threefold-coordinated Ge atom with one dangling bond and three Ge neighbours, near the interface between GeO2 and Ge(001), in the germanium, 0.8 Å away from interface 1 | TASK (remark: one site in one model; one charge is only metastable; the same calculation in HSE06 failed its lab check on Si and SiC) | ε(+1/0) − E_VBM, Ge: -0.68 eV | ε(0/-1) − E_VBM, Ge: -0.10 eV
three-coordinated Ge defect (2 × Ge, 1 × O neighbors) near the interface of Ge(001) with Al2O3, distance from interface 2 0.2 Å, within Ge, underside (001) face adjoining Al2O3 | TASK (remark: one site in one model; a metastable level in HSE06; the same calculation in HSE06 failed its lab check on Si and SiC) | ε(+1/0) − E_VBM, Ge: 0.18 eV | ε(0/-1) − E_VBM, Ge: 0.16 eV
threefold-coordinated Ge atom with one dangling bond and three Ge neighbours, near the interface between SiO2 and Ge(001), in the germanium, 0.7 Å away from interface 1 | HISS (remark: one site in one model; the same calculation in HSE06 failed its lab check on Si and SiC) | ε(0/-1) − E_VBM, Ge: 0.23 eV